Formula & Symmetry & Case & Theory & Result \\
\hline
AuTl2 & I4/mcm & (101) surface, 4.4 Å film & r2SCAN & density of states N(E) averaged over approximately E_F ± 0.2 eV 0.457 states/eV per atom \\
rock-salt AlAs & Fm-3m & - & WC & density of states N(E) averaged over approximately E_F ± 0.2 eV 0.418 states/eV per atom; average electron speed at the Fermi level 7.411 10⁵ m/s \\
BiVN2F2 (010) surface & Cmmm & 11.3 Å slab & PBE & density of states N(E) averaged over approximately E_F ± 0.2 eV 0.544 states/eV per atom; spin polarization near E_F 47.26 %; largest atomic spin magnetic moment 0.881 μB \\
PdTaNbSe6 & Cm & ultrathin sheet, 1-layer-thick film & r2SCAN & density of states N(E) averaged over approximately E_F ± 0.2 eV 0.123 states/eV per atom \\
ordered Zr0.5Ti0.5Si2 (010) surface & Amm2 & 3.6 Å slab & PBEsol & density of states N(E) averaged over approximately E_F ± 0.2 eV 1.064 states/eV per atom \\
CdCrTe2 & R3m & - & PBEsol & density of states N(E) averaged over approximately E_F ± 0.2 eV 0.492 states/eV per atom; average electron speed at the Fermi level 3.549 10⁵ m/s; spin polarization near E_F 100 %; largest atomic spin magnetic moment 3.385 μB \\
CaSb2 (010) surface & P2_1/m & 4.3 Å slab & PBE & density of states N(E) averaged over approximately E_F ± 0.2 eV 0.931 states/eV per atom \\
Zr2CN (110) surface & P4/mmm & 9.2 Å slab & PBEsol & density of states N(E) averaged over approximately E_F ± 0.2 eV 0.193 states/eV per atom \\
FeB-type YNi (010) surface & Pnma & 10.3 Å slab & PBE & density of states N(E) averaged over approximately E_F ± 0.2 eV 0.721 states/eV per atom \\
CoNiSi2 (010) surface & Pmc2_1 & 5.7 Å slab & PBEsol & density of states N(E) averaged over approximately E_F ± 0.2 eV 0.745 states/eV per atom \\
LaNi2Ge2 & I4/mmm & - & PBEsol & density of states N(E) averaged over approximately E_F ± 0.2 eV 0.792 states/eV per atom \\
Nb3V & Pmma & (100) surface, 8.0 Å film & PBEsol & density of states N(E) averaged over approximately E_F ± 0.2 eV 1.124 states/eV per atom \\
RhCo & P-6m2 & (11-20) surface, 7.8 Å film & PBEsol & density of states N(E) averaged over approximately E_F ± 0.2 eV 1.538 states/eV per atom; spin polarization near E_F -25.39 %; largest atomic spin magnetic moment 2.000 μB \\
Ag (11-20) surface & R-3m & 5.7 Å slab & LDA (VWN) & density of states N(E) averaged over approximately E_F ± 0.2 eV 0.370 states/eV per atom \\
TaSnSe4 & P2/m & ultrathin sheet, 1-layer-thick film & r2SCAN & density of states N(E) averaged over approximately E_F ± 0.2 eV 0.400 states/eV per atom \\
ScTaC2 (11-20) surface & R-3m & 4.8 Å slab & LDA & density of states N(E) averaged over approximately E_F ± 0.2 eV 0.487 states/eV per atom \\